Simulation summary

* thulium trihydride (P6_3/mmc, No. 194): PBEsol DOS near E_F (about ±0.2 eV) 1.825 states/eV per atom, spin polarization around the Fermi energy -96.24 %, largest atomic spin magnetic moment 1.649 μB
* TiAg2Al (P4/mmm), (110) surface, 6.3 Å film: r2SCAN+rVV10 (remark: doubtful) DOS near E_F (about ±0.2 eV) 0.535 states/eV per atom
* BaPt4Si4(001) surface (I4/m, No. 87), 9.2-Å-thick slab: r2SCAN+SOC DOS near E_F (about ±0.2 eV) 0.333 states/eV per atom
* AgIn4(100) surface (I4/m, No. 87), 3.4-Å-thick slab: HSE06 (remark: doubtful) DOS near E_F (about ±0.2 eV) 0.593 states/eV per atom
* Rh3Cu7(110) surface (C2/m, No. 12), 10.5-Å-thick slab: PBEsol DOS near E_F (about ±0.2 eV) 1.047 states/eV per atom
* BaRuIrGe2 (I-4m2), (100) surface, 12.8 Å film: r2SCAN+SOC DOS near E_F (about ±0.2 eV) 0.466 states/eV per atom
* Ca4PdIn(001) surface (C2/c, No. 15), 11.2-Å-thick slab: HSE06 DOS near E_F (about ±0.2 eV) 0.469 states/eV per atom
* hcp nickel (P6_3/mmc, No. 194): LDA DOS near E_F (about ±0.2 eV) 2.030 states/eV per atom, average v_F 1.916 10⁵ m/s, spin polarization around the Fermi energy -82.15 %, largest atomic spin magnetic moment 0.572 μB [lab value: Ni (fcc, Fm-3m): ordered moment 0.6 μB (for Ni, 0 K, neutron diffraction)]